First-principles data

Formula & Space group & Method & Volume [Å³/atom] \\
\hline
YbLiAs & P6$_3$/mmc & DFT (PBE) & 20.0 \\
PdTlCl$_3$ & Pm$\bar{3}$m & r2SCAN+rVV10 & 23.3 \\